First-principles data

r²SCAN+D3(BJ) predicts that C8H10N2O6 [P1, triclinic] (-2.4% uniaxial strain parallel to [100]) (remark: doubtful) has an electron effective mass m* of 5.81 mₑ.